| formula | system | method | remark | C_Q(¹⁷O) [MHz] |
|---|---|---|---|---|
| low-density amorphous InGaZnO4 (4.75 g/cm³) | O atom (bonded to 1 In, 1 Ga and 2 Zn; 3.18 Å from the defect) at an O vacancy holding one H (charge -1; as H on metal; the missing O was bonded to 1 In, 1 Ga and 2 Zn; nearest metals Zn at 1.7 Å, Ga at 2.0 Å, Zn at 2.3 Å, In at 2.5 Å and Zn at 3.2 Å) | LAK on r²SCAN geometries | such values missed their lab check; a learned potential made the glass; it may ionize in a larger cell; metals trap two of the electrons, and in HSE06 such forms are almost never as stable as charge +1; the sign means little, as η is near 1 | 2.38 |